Simulation summary

Compound & Symmetry & System & Functional & Remark & CBM effective mass [m_0] & experiment \\
\hline
Rb2SeCl3I3 & R3m & - & LDA & - & 0.39 & - \\
In2Al3As5 & C2 & - & PBE & - & 0.06 & - \\
Al4AsSb3 & Amm2 & - & PBE+D3(BJ) & - & 0.12 & - \\
W4Se5Te3 & P3m1 & (0001) plane strained biaxially by -3.6% & PBE+D3(BJ) & - & 0.38 & - \\
Ca2SeSO2 & R3m & - & r2SCAN & - & 0.62 & - \\
rhombohedral Al4C3 & - & (0001) plane strained biaxially by +0.8% & PW91 & doubtful & 0.35 & - \\
α-Si3N4 & - & (0001) plane strained biaxially by +1.5% & GFN1-xTB (tight binding) & - & 0.80 & Si3N4 (amorphous): electron mass 0.5 m_e (film, approximate value) \\
TeGeO4 & Cmmm & - & PBEsol & - & 0.86 & - \\
Ge3SiO8 & C2/m & +2.25% axial strain in the [100] direction & LDA & - & 0.30 & - \\
monoclinic HfO2 & - & (100) plane strained biaxially by -3% & PBE & doubtful & 1.76 & - \\
AgP2 & P2_1/c & (001) plane strained biaxially by +2% & PBEsol+D3 & doubtful & 0.35 & - \\
BaSr2Ti3O9 & P4/mmm & +3% [110] uniaxial strain, lateral dimensions fixed & LDA & - & 0.54 & - \\
CdHgZn2Se4 & P3m1 & on the lattice of CdHgZn2S4 & LDA & - & 0.06 & - \\
TiSiO4 & P2 & - & r2SCAN & - & 1.79 & - \\
WMoS3Se & P3m1 & - & optB88-vdW & - & 0.63 & - \\
SnSe & Cmcm & -1.5% [100] uniaxial strain, lateral dimensions fixed & optB88-vdW & - & 0.23 & - \\